When YRuGaSb3 [P4/nmm] is calculated with r2SCAN+rVV10, the formation enthalpy is -0.43 eV/atom.
When Ba3Ni2O5 [Cmce, #64] is calculated with r2SCAN+U, the formation enthalpy is -2.06 eV/atom.
When SrBeScBO5 [Cm, #8] is calculated with r2SCAN, the formation enthalpy is -3.10 eV/atom.
We ran PBEsol on Co3Zn3C [Fd-3m, #227] and found that its formation enthalpy is 0.05 eV/atom.
We ran r2SCAN on Ti6IrCu [Pm-3, #200] and found that its formation enthalpy is -0.33 eV/atom.
When YFeInGaN4 [Pca2_1, #29] is calculated with r2SCAN, the formation enthalpy is -0.64 eV/atom.
When Ti2Nb3C [P-1, #2] is calculated with r2SCAN, the formation enthalpy is -0.35 eV/atom.
When CaMnN2 [P21/c] is calculated with r2SCAN, the formation enthalpy is -0.83 eV/atom.
When Y4MgFe [F-43m, #216] is calculated with r2SCAN, the formation enthalpy is 0.04 eV/atom.
We ran r2SCAN+U on CuTi2MoO6 [P21/c] and found that its formation enthalpy is -2.50 eV/atom.
When Pd2SeS [P21/c] is calculated with r2SCAN+rVV10, the formation enthalpy is -0.42 eV/atom.
We ran r2SCAN on CoNi3Ge2 [P-3m1] and found that its formation enthalpy is -0.16 eV/atom.
When MnFe2Pd [P4mm, #99] is calculated with r2SCAN, the formation enthalpy is -0.14 eV/atom.
We ran r2SCAN on Th3Mo2Os5 [R-3m, #166] and found that its formation enthalpy is -0.17 eV/atom.
We ran r2SCAN+rVV10 on Ti2MoAs5 [Cm, #8] and found that its formation enthalpy is -0.57 eV/atom.
When Tm3ScS6 [F222] is calculated with r2SCAN, the formation enthalpy is -2.35 eV/atom.
When La2Ni17 [R-3m, #166] is calculated with r2SCAN, the formation enthalpy is -0.12 eV/atom.
When Li4O(O2) [C2/m, #12] is calculated with r2SCAN, the formation enthalpy is -1.66 eV/atom.
We ran r2SCAN on BiSi2Se6 [P-1] and found that its formation enthalpy is -0.46 eV/atom.
We ran r2SCAN+rVV10 on Hf2WO7 [P4/nmm, #129] and found that its formation enthalpy is -2.96 eV/atom.
When LaIrCl [P4/nmm, #129] is calculated with r2SCAN+rVV10, the formation enthalpy is -1.54 eV/atom.
We ran r2SCAN+U on Ti3V10O16 [Pm-3n] and found that its formation enthalpy is -2.47 eV/atom.
When FeF3 [Fd-3m] is calculated with r2SCAN+U, the formation enthalpy is -2.61 eV/atom. Experimentally, FeF3 (R-3c) has a formation enthalpy of -1045 kJ/mol (298 K).
We ran r2SCAN on YSi2N3 [P-31m, #162] and found that its formation enthalpy is -1.33 eV/atom.